DFT results

| crystal | symmetry | theory | result |
|---|---|---|---|
| La3AsP | C2/m, no. 12 | MACE-MPA-0 (machine-learned potential) | Voigt–Reuss–Hill shear modulus 14.90 GPa; E_VRH 39.19 GPa; ω_max(Γ) of the simulation cell 244.2 cm⁻¹; ΔH_mix relative to La3P2 (P-3m1) and La3As2 (P-3m1) 1.529 meV per atom; VRH Poisson's ratio 0.315; longitudinal sound speed in the polycrystalline material 3.239 km s⁻¹ |
| KTlSr2Br6 | R3, no. 146 | PET-MAD-S 1.6 (machine-learned potential) | Voigt–Reuss–Hill shear modulus 5.98 GPa; E_VRH 16.23 GPa; elastic stiffness constant C11 29.45 GPa; elastic stiffness constant C12 18.18 GPa; elastic stiffness constant C13 15.39 GPa; elastic stiffness constant C33 19.56 GPa |